DFT results

Within HSE12s, Cu$_{2}$VZrSi$_{4}$ in P4mm, no. 99 is found to have a density of states within about 0.2 eV of the Fermi level of 0.150 states/eV per atom.
Within GGA-PBEsol, Ga$_{2}$MgSe$_{4}$ in P$\bar{4}$2m, no. 111 (remark: doubtful) is found to have a hole mass (harmonic mean over directions) of 0.805 m_e.
Zn$_{2}$Cd$_{4}$MgTe$_{7}$ in Imm2, no. 44 (uniaxial strain ε = -2% along [100]) was studied in r²SCAN, where its longest distance from Zn to its first shell of neighbours equals 2.688 Å and its mean transverse strain equals 0.622 %.
CH3PbNO in Pnma was studied in r2SCANh+SOC, where its computed band gap equals 4.57 eV.